PBEsol gives WTi2Ge2Si4 (C222, #21) a bulk modulus of 169 GPa.

BEEF-vdW predicts that Zn3Ir2 (P-3m1, #164) has a bulk modulus of 131 GPa.